lithium cobalt orthosilicate (Pmn21) was studied in r2SCAN+U shifted to the HSE06 gap, where its n_a(589 nm) equals 1.71, its n_b(589 nm) equals 1.68 and its refractive index for 589 nm light polarised parallel to the c-axis equals 1.71.

Within r2SCAN+rVV10 shifted to the HSE06 gap, Ba2AgAlS4 (P21/c) is found to have a n_b(589 nm) of 2.28, an index of refraction at 589 nm almost perpendicular to the ab-plane of 2.35 and a n(589 nm) at 5° from the a axis of 2.39.

FrPuO4 (P4/mmm) was studied in r2SCAN shifted to the HSE06 gap, where its ordinary refractive index at 589 nm equals 2.65 and its refractive index for 589 nm light polarised parallel to the c-axis equals 2.14.

stannous sulfide (Cmc21) was studied in r2SCAN+rVV10 shifted to the HSE06 gap, where its n_a(589 nm) equals 4.21, its n_b(589 nm) equals 4.52 and its refractive index for 589 nm light polarised parallel to the c-axis equals 4.42. Experimentally, SnS (orthorhombic) has a refractive index of 3.6 (single crystal, infrared, extrapolated to zero wavelength, excluding lattice and free-carrier parts, infrared reflection).